{"compound": "cubic PdAsTe", "space_group": "P213", "method": "r2SCAN meta-GGA", "interband ε2 (0.5 eV)": 73, "interband ε2 (0.75 eV)": 21, "interband ε2 (1 eV)": 19, "interband ε2 (1.25 eV)": 26, "interband ε2 (1.5 eV)": 22, "interband ε2 (2 eV)": 21}
{"compound": "rhombohedral La6CoRh2Pt", "space_group": "R3", "method": "r2SCAN meta-GGA", "interband ε2 (3 eV)": 13, "interband ε2 (5 eV)": 6.9}